First-principles data

Calculations on the reaction Rh(EtCp)(cod)* → Rh(cyclo[CH2CH2CHCHCH2CHCHCH])(EtCp)* + H* on Rh(111) precovered with 5.7 NH per nm² (1.57 nm² cell, cod: 1,5-cyclooctadiene) with rev-vdW-DF2 (remark: this method missed its lab check on clean surfaces' barriers; any barrier to entering the layer is left out) yield an energy of the transition state relative to the gas-phase reactant of 0.11 eV.
Calculations on the reaction HCOOH* → COOH* + H* on Ru(10-15) precovered with 1.2 dmbd per nm² (1.69 nm² cell, dmbd: 2,3-dimethylbutadiene) with rev-vdW-DF2 (remark: this method missed its lab check on clean surfaces' barriers; any barrier to entering the layer is left out) yield an energy of the transition state relative to the gas-phase reactant of -0.85 eV.
Calculations on the reaction AlH3(N(CH3)3)* → AlH2(N(CH3)3)* + H* on Ir(111) precovered with 3.1 acac per nm² (1.61 nm² cell, acac: acetylacetonate) with RPBE//rev-vdW-DF2 (remark: the layer has a lower arrangement that the search missed; the layer rearranges into a higher form than its reference, and a lower one may exist; the search may have missed a lower arrangement of the layer; any barrier to entering the layer is left out) yield an energy of the transition state relative to the gas-phase reactant of -0.97 eV.